Formula, Case, Theory, Remark, Result
single Hf adatom at a close-packed step on the Pt(100) surface, -, RPBE, "the same calculation in r2SCAN+rVV10 missed its lab check on metal adatoms; the adatom is metastable, as it's lower once it enters or rearranges the surface", "adsorption energy at the step's foot, from the free atom (negative if bound) -8.822 eV"
"aminated monoclinic HfO2(001) (bridging NH2: 3.8 nm⁻², bridging OH: 3.8 nm⁻²)", "surface O atom (bonded to H and 2 Hf; donating an H bond to O; 0.4 Å below the adsorbate-free surface's top heavy atom) beside reacted ClF3 (split into ClF (with no bond to the surface) and 2 × F (on Hf)), areal coverage of 0.95 per square nanometer", PBEsol ΔSCF on r2SCAN+rVV10 geometries, "its lab check passed, but had no case like this; the surface is metastable, as it has a lower form; other products may be lower", "core-level O 1s binding energy (from the vacuum level of the adsorbate-free surface, calibrated to one measured line) 535.92 eV; core-level O 1s binding-energy shift (relative to the substrate's own line) 1.11 eV"